Computed values

- HfZrNb4N6 (No. 12): PW91 volume 11 Å³/atom